Simulation summary

DFT-r2SCAN run on Ba4SbS2 (Cmcm, No. 63) finished: ΔEf = -1.80 eV atom⁻¹